BeCd3Se2Te2 (space group No. 5) / r2SCAN / directional harmonic mean hole mass ⟨1/mh*⟩⁻¹: 0.278 m₀ / Voigt–Reuss–Hill shear modulus: 19.72 GPa / aggregate Young's modulus Y (VRH): 52.30 GPa / highest Γ-point phonon frequency of the simulation cell: 451.2 1/cm / enthalpy of mixing ΔH_mix from the I-42d end members Be2SeTe and Cd2SeTe: 18.20 meV/atom / Poisson's ratio (Voigt–Reuss–Hill average): 0.326
Al4P2AsSb (space group Amm2) / PBEsol / mean atomic volume: 23 Å³/atom
Ca2NiPtIn4 (space group Amm2) / MACE-MPA-0 (machine-learned potential) / wavenumber of the lowest-lying optical phonon at the Brillouin zone centre (negative if imaginary): 63.80 1/cm
AgHg2BTe4 (space group No. 82) / r2SCANh / theoretical minimum direct band gap: 0.504 eV
K2CaZn2Te4 (space group C2/m), on the lattice of K2CaCd2Te4 / HSE06 / theoretical VBM–CBM gap: 2.1 eV
ordered In1.5Al0.5P (space group No. 72) / PBEsol / formation energy: 0.0 eV per atom
KLiCdS2 (space group No. 156) / HSE06 / theoretical minimum direct band gap: 2.563 eV
KGeAs (space group P3m1) / r2SCAN / formation energy: -0.4 eV per atom